Calculations on C12H12N2Se2 (space group P-1) (at 3 GPa) with HSE06+D3 yield an effective mass of electrons of 1.35 m_e.
With DFT-HSE06, we obtain for KMg4Bi3 (space group R-3m) a theoretical energy gap of 0.47 eV.
With SevenNet-0 (machine-learned potential), we obtain for Zn4S2SeTe (space group P4/mmm) a softest optical mode frequency at q = 0 (negative if unstable) of -120.8 1/cm.
Calculations on AgFe2SbTe4 (space group I-42m) with DFT-PBEsol (remark: not the ground state) yield a formation enthalpy of 0.22 eV atom⁻¹.
Calculations on CdHg2Zn2Se5 (space group R3m) with DFT-PBEsol yield a softest optical mode frequency at q = 0 (negative if unstable) of 18.85 1/cm.
With optB88-vdW, we obtain for Ga3Al3Sb2PAs3 (space group Cm) (-1.5% uniaxial deformation along [100]) a theoretical direct gap Eg,dir of 1.075 eV.
With DFT-r2SCAN, we obtain for CoPdNi4 (space group C2/m) (+1.5% uniaxial deformation along [100]) a net magnetization of 0.89 μ_B/atom.
Calculations on LiLuNiPb (space group F-43m) ((001) biaxial strain, ε = +0.5%) with PBE0-1/3 yield a theoretical energy gap of 0.97 eV.
With r²SCAN+rVV10, we obtain for PtSnSe3 (space group C2/m) an average volume per atom of 26.8 Å^3/atom.
With DFT-PBEsol, we obtain for FeCo2Al3 (space group I4/mmm) (ordering with I4/mmm symmetry, 67% of pairs unlike) a volumetric mass density of 6.239 g/cm^3, a mean NN distance of 2.444 Å, a cell parameter a of 3.996 Å and a lattice constant c of 16.98 Å.
With SevenNet-0 (machine-learned potential), we obtain for TaAg8 (space group I4/mmm) (remark: without LO-TO splitting) a highest phonon wavenumber at q = 0 (without LO–TO splitting) of 146 1/cm.
With rev-vdW-DF2, we obtain for InGaS3 (space group Cmc2_1) a hole effective mass (harmonic mean over directions) of 0.767 m_e.
Calculations on Ba2NiO3F (space group P4/nmm) with DFT-HSE06 yield a speed of sound (shear waves, polycrystal) of 2.519 km s⁻¹ and a θD^el of 337.5 K.
With DFT-r2SCAN, we obtain for Mg2CrTaN4 (space group P2/m) (-0.75% uniaxial deformation along [100]) an average volume per atom of 9.9 Å^3/atom.
Calculations on Eu2ZnH6 (space group P-3m1) with DFT-r2SCAN yield a formation enthalpy of -0.47 eV atom⁻¹.
With mTASK, we obtain for C8H6N2O2Se4 (space group P-1) ((100) biaxial strain, ε = +0.8%) (remark: doubtful) an effective mass of electrons of 0.92 m_e.
Calculations on WMo3 (space group P2/m) (+0.75% uniaxial deformation along [001]) with DFT-r2SCAN yield a cell parameter a of 2.734 Å, a b of 4.453 Å, a lattice constant c of 5.277 Å, a volumetric mass density of 12.38 g/cm^3, a mean NN distance of 2.733 Å and a shortest Mo–neighbor distance in the first coordination shell of 2.733 Å.
Calculations on Ca2CrO4 (space group I4/mmm) (under +3% shear between [110] and [001]) with DFT-r2SCAN yield a net magnetization of 0.29 μ_B/atom.
Calculations on bismuth (Bi) (space group P6_3/mmc) with DFT-r2SCAN yield a N(E) within ~0.2 eV of EF of 0.578 states/eV per atom and an average Fermi velocity of 13.13 10⁵ m/s.
Calculations on Co2ZrSi2 (space group I4/mmm) ((100) biaxial strain, ε = +3%) with v2-sregTM yield a N(E) within ~0.2 eV of EF of 0.485 states/eV per atom.
Calculations on CdInPS (space group R3m) with DFT-HSE06 yield a theoretical direct gap Eg,dir of 1.604 eV, a Voigt–Reuss–Hill shear modulus of 27.34 GPa, a Young's modulus (Voigt–Reuss–Hill average) of 71.90 GPa, an elastic stiffness constant C11 of 108.5 GPa, an elastic stiffness constant C12 of 45.68 GPa and an elastic stiffness constant C13 of 39.55 GPa.
Calculations on TaMo6 (space group I4/mmm) with PET-MAD-S 1.6 (machine-learned potential) yield a softest optical mode frequency at q = 0 (negative if unstable) of 78.82 1/cm.
With DFT-r2SCAN, we obtain for beta-molybdenum digermanide (space group I4/mmm) (+1.6% axial strain along [110] at fixed cross-section) a mean NN distance of 2.663 Å, a shortest Mo–neighbor distance in the first coordination shell of 2.695 Å and a largest Mo–ligand distance in the first coordination shell of 2.772 Å.
With DFT-r2SCAN, we obtain for LaY3Si4 (space group Amm2) (ordering with Amm2 symmetry, 50% of pairs unlike) a theoretical energy gap of 0.00 eV.